{"formula": "HNiOCl", "sg": "P6₃mc", "case": "(112̄0) surface plane, 6.6 Å thick", "xc": "HISS", "net moment [μB per atom]": 0.50}